1. CuLiNa2O2 (I4/mmm): TASK mean electron effective mass 2.50 electron masses